At the PBE+D3(BJ) level, alpha-cristobalite SiO<sub>2</sub> in P4<sub>1</sub>2<sub>1</sub>2 (remark: doubtful: it includes the strain energy of another functional's geometry) shows a total energy with respect to the P6422 structure of -7.72 meV per atom.